When a neutral N antisite on the Si site in β-Si3N4 (28-atom cell) is calculated with DFT-PBE, the avg. 1NN radial relaxation around the defect (+ outward, − inward) is -0.025 Å and the greatest distance moved by any host atom is 0.229 Å. We ran WC on a neutral Rh vacancy in RhPt [R-3m] (32-atom cell) and found that its N(E) within ~0.4 eV of EF is 1.551 states/eV per atom. We ran RPBE on tetragonal ordered K0.5Na0.5Au [P4/mmm] and found that its N(E) within ~0.2 eV of EF is 0.139 states/eV per atom. We ran DFT-PBEsol on Fe2PdCo3Ni3 [P31m] (remark: doubtful) and found that its N(E) within ~0.4 eV of EF is 1.107 states/eV per atom.